Calculated properties

MVS run on ordered Sn1.5SiGe0.5N4 [Cm], at 10 GPa finished: hole effective mass (harmonic mean over directions) = 0.710 m0
PBEsol run on K4NiPtSe4 [Cm] (remark: doubtful) finished: hole effective mass (harmonic mean over directions) = 4.707 m0
TASK run on MgSc2SiN4 [I-42m] finished: hole effective mass (harmonic mean over directions) = 3.377 m0
PBEsol run on wurtzite-kesterite Ag2S4SiZn, +3% uniaxial strain along [010], other dimensions held finished: hole effective mass (harmonic mean over directions) = 0.806 m0, strain-induced change in total energy = 5.099 meV atom⁻¹, uniaxial tensile stress (negative in compression) = 2.810 GPa
r2SCAN run on Pb4CdSe2Te3 [I4mm] finished: hole effective mass (harmonic mean over directions) = 0.249 m0
r2SCAN+D3(BJ) run on CFI3 [Pnma], at 4.5 GPa finished: hole effective mass (harmonic mean over directions) = 0.802 m0
r2SCAN+rVV10 run on CuP2MoSe6 [C2] finished: hole effective mass (harmonic mean over directions) = 0.898 m0, largest atomic spin magnetic moment = 2.329 μ_B
r2SCAN run on Br4Fr3K [Cmmm], -1.5% uniaxial strain along [010] (remark: doubtful) finished: hole effective mass (harmonic mean over directions) = 1.320 m0
r2SCAN run on InGa2Al4N7 [R3m] finished: hole effective mass (harmonic mean over directions) = 0.777 m0
r2SCAN run on ordered In0.25Al0.75Sb0.25As0.75 [Pmm2] finished: hole effective mass (harmonic mean over directions) = 0.213 m0, Voigt–Reuss–Hill shear modulus = 36.92 GPa, modulus of elasticity (Hill average) = 93.31 GPa, VRH Poisson's ratio = 0.264, Vickers hardness (empirical model) = 5.575 GPa
MGGAC run on HfPt2Se6 [C2/m] finished: hole effective mass (harmonic mean over directions) = 0.663 m0, median energy of optical transitions = 3.406 eV
r2SCAN+D3(BJ) run on C5H4N2O3S2 [P-1], at 4 GPa (remark: doubtful: the cell isn't fully relaxed) finished: hole effective mass (harmonic mean over directions) = 1.466 m0
vdW-DF run on O6Pd2Ti [P-31m] (remark: doubtful) finished: hole effective mass (harmonic mean over directions) = 1.121 m0
mBEEF run on O4Sn2Ti [P42/mbc], +3% uniaxial strain along [110], other dimensions held finished: hole effective mass (harmonic mean over directions) = 0.962 m0
PBEsol run on CrO12W3 [Cm], at 10 GPa (remark: doubtful) finished: hole effective mass (harmonic mean over directions) = 1.583 m0
rev-vdW-DF2 run on hafnium molybdate [P-3m1] finished: hole effective mass (harmonic mean over directions) = 3.289 m0